With ωB97X-D3(BJ), we obtain for the gas-phase ligand exchange MoI4 + Zn(C2H5)2 → Mo(C2H5)I3 + Zn(C2H5)I a Mo–I interatomic distance for the bond that reacts in the first reactant of 2.53 angstrom, a first-reactant Mayer bond order for the Mo–I bond that undergoes reaction of 1.28, a Hirshfeld charge of Mo in the first reactant of 0.34 e, an internuclear distance of the reacting Zn–C bond in the second reactant of 1.96 angstrom, a Mayer bond index for the Zn-C bond that reacts in the second reactant of 0.97 and a Zn Hirshfeld charge (reactant 2) of 0.48 e.